Computed values

Compound & Functional & Remark & Result \\
\hline
surface reaction CH$_3$CH$_2$CH$_2$CH$_2$* → CH$_3$CH$_2$CH$_2$CH* + H* over ZrSi$_2$(021), Si-terminated, axes c < a < b & harmonic transition-state theory on RPBE//rev-vdW-DF2 & - & log10 of the forward rate constant in s⁻¹ (200 °C) 3.4; log10 of the forward rate constant in s⁻¹ (300 °C) 5.1; log10 of the forward rate constant in s⁻¹ (400 °C) 6.3; log10 of the backward rate constant in s⁻¹ (300 °C, per site at unit coverages) 6.8 \\
the reaction MoBr4* + SiCl3* → MoBr3* + SiBrCl3* on Si-terminated hexagonal MoSi2(10-11) & harmonic transition-state theory on r2SCAN+rVV10//rev-vdW-DF2 & the same calculation in rev-vdW-DF2 missed its lab check on barriers; the surface itself rearranges & log10 of the forward rate constant in s⁻¹ (200 °C, per site at unit coverages) -8.3; log10 of the forward rate constant in s⁻¹ (300 °C, per site at unit coverages) -4.7; log10 of the forward rate constant in s⁻¹ (400 °C, per site at unit coverages) -2.1; log10 of the backward rate constant in s⁻¹ (300 °C, per site at unit coverages) -1.4 \\